DFT results

compound & system & theory & remark & mean adsorption energy per F atom (F taken from gaseous HF minus ½ H2, negative if exothermic) [eV] \\
\hline
F-covered Pd(111) surface & 5.0 F atoms per nm² & r2SCAN+rVV10 on rescaled rev-vdW-DF2 geometries & the same calculation in rev-vdW-DF2 missed its lab check on pure metals & 0.34 \\